Calculations on a Ga-vacancy complex (Ga_{Si}–V_{Si}) in Si-I (charge -1, spin 1, about C3v symmetry, nucleus: Si with 4 Si at 2.36 to 2.37 Å, 3.98 Å from the atom with the most spin, mean of 3 alike) with HSE06 (remark: the isotropic part lacks core polarization) yield a weakest principal silicon-29 hyperfine coupling of -8.55 MHz, a median-magnitude eigenvalue of A(²⁹Si) of -8.82 MHz and a ²⁹Si HF tensor principal value Aii (largest in magnitude) of -13.6 MHz.